DFT results

Compound  Symmetry  Method  Result
SrLaBr5  Cc  r2SCAN  enthalpy of formation -2.33 eV per atom
K2AgNbO4  Pmm2  r2SCAN  enthalpy of formation -2.06 eV per atom
Y5HfCu6Si6  P-31m  r2SCAN  enthalpy of formation -0.68 eV per atom
BaGaH5  Pmn21  HSE06  calculated minimum direct band gap 4.52 eV